{"compound": "melt-quenched amorphous InGaZnO₄ (quench rate 270 K/ps)", "system": "O atom (bonded to 3 Ga; 2.60 Å from the defect) at interstitial H (charge -1; as a hydroxyl; nearest metals Ga at 2.5 Å, Ga at 2.6 Å, Zn at 2.6 Å, Ga at 2.8 Å and Zn at 2.9 Å)", "method": "LAK on r2SCAN geometries", "remark": "such values missed their lab check; a learned potential made the glass; it may ionize in a larger cell; metals trap two of the electrons, and in HSE06 such forms are almost never as stable as charge +1", "quadrupole coupling C_Q of ¹⁷O [MHz]": 4.36}